Computed values

AlAs2Ga2P(11-20) surface [P3m1], 8.0 Å thick layer
functional: HSE06@PBE
computed band gap: 1.83 eV

hexagonal diamond elemental tin, As_Sn, 1-in-36 replacement
functional: PBEsol
electronic density of states near the Fermi level (within about 0.4 eV): 0.212 states/eV per atom

ordered Ga0.5Al0.5As0.5P0.5 [I212121]
functional: r2SCAN+D3(BJ)-ATM
mean atomic volume: 21.3 Å³/atom

Ga5AlP6 [P3m1], Sn substituting for Ga (site 3 of 5), 6.67% Sn
functional: PBE
a: 3.918 Å
c-axis length: 19.18 Å
average of the 4 shortest interatomic distances from the doping site: 2.546 Å
volumetric strain based on volume per atom: 1.881 %

CuNi(11-20) surface [P-6m2], 4.9 Å thick layer
functional: optB88-vdW
remark: doubtful
DOS spin polarization near EF: -56.15 %
highest spin magnetic moment among all atomic sites: 0.441 μ_B

strontium iron arsenide [I4/mmm], Sn_As, Sn doping level: 10%
functional: MS2
remark: doubtful
electronic density of states near the Fermi level (within about 0.4 eV): 0.599 states/eV per atom

Al2CuS4, neutral V_Al (4-fold site) in a sheet, supercell size: 28 atoms, reference: pure elements
functional: PBE+D3
remark: doubtful: it includes the strain energy of another functional's geometry
formation enthalpy: 2.71 eV

ordered Bi2SbTe2.5Se0.5 [P3m1], neutral Te_Bi (site 3 of 4), 36-atom supercell
functional: PBE+D4
remark: doubtful
total magnetic moment per cell: 0.000 μ_B
highest spin magnetic moment among all atomic sites: 0.000 μ_B

orthorhombic NiGe [Pnma]
functional: PBEsol
ΔEf: -0.37 eV per atom

CsBSe3 [P21/c], (001) surface, 6.1 Å film
functional: HSE06@PBE
computed Eg (direct): 2.549 eV

Al2GaN3 [Pm], In_Ga (site 1 of 2), 1-in-4 replacement
functional: r2SCAN
remark: doubtful: it includes the strain energy of another functional's geometry
substitution energy: 1.64 eV

C5GeSi5Sn [P3m1], neutral V_C (site 3 of 5), 36-atom supercell
functional: GFN1-xTB (tight binding)
electronic density of states near the Fermi level (within about 0.4 eV): 0.194 states/eV per atom

MgCd3Se2Te2 [Pm], neutral Te interstitial, 32-atom cell, from the pure elements
functional: r2SCAN
remark: doubtful: it includes the strain energy of another functional's geometry
formation enthalpy: 1.86 eV

Mn3AgN [C222], Mg substituting for Mn (site 2 of 2), 1 in 18
functional: PBEsol
a: 5.491 Å
b-axis lattice constant: 5.490 Å
c-axis length: 3.877 Å
average of the 2 shortest interatomic distances from the doping site: 2.014 Å
volumetric strain based on volume per atom: 1.247 %

H2LiN [C2], neutral V_Li (4-fold site), 32-atom supercell
functional: LDA
total magnetic moment per cell: 1 μ_B
highest spin magnetic moment among all atomic sites: 0.079 μ_B

ordered Fe3Al0.5In0.5C [Fm-3m]
functional: PBE
computed band gap: 0.00 eV

ordered Sc0.8Al0.2N(110) surface [I4/m], 4.9 Å thick layer
functional: PBEsol
E_surf: 2.26 J m-2

rock-salt LiCl [Fm-3m], neutral Cl vacancy, 54-atom cell
functional: PBE
total magnetic moment per cell: 1 μ_B
highest spin magnetic moment among all atomic sites: 0.014 μ_B

TiIrO4 [P21/c]
functional: MACE-MPA-0 (machine-learned potential)
lowest zone-centre optic mode frequency (negative when imaginary): -106.0 1/cm

Zn2SeS [P3m1], (11-20) surface, 3.9 Å film
functional: r2SCAN
computed Eg (direct): 3.433 eV

Mg2CdHg2S2Te3 [Cm], (010) surface, 6.5 Å film
functional: LDA
computed band gap: 1.59 eV

BrCl4Cs2ITi(100) surface [I4mm], 14.8 Å thick layer
functional: LDA
mean distance to the closest neighbouring atom: 2.633 Å
film thickness (nucleus to nucleus): 14.24 Å
separation of the closest pair of atoms: 2.275 Å

ordered InP0.75As0.25 [R-3m], neutral P_In (next to 6 P), supercell size: 32 atoms, reference: pure elements
functional: r2SCAN+rVV10
remark: doubtful: it includes the strain energy of another functional's geometry
formation enthalpy: 0.76 eV

ordered InSe0.5S0.5 [R3m]
functional: r2SCAN+D3(BJ)
electron effective mass m*: 0.15 m₀